r2SCAN+rVV10 run on clean (110) surface of tungsten, trimethylaluminium adsorbed on a full inhibitor layer of butanethiol (bound by BuSH → C4H9* + S* + ½ H2; 2.7 per nm²), less one molecule per cell,, simulation cell cross-section 1.48 nm² finished: shortest adsorbate–surface Al–W distance (Al of the adsorbate, W of the surface) = 2.69 Å, elevation of the precursor's Al above the highest non-hydrogen atom of the undisturbed layer = -2.2 Å, total Bader charge of the adsorbed molecule = -0.04 e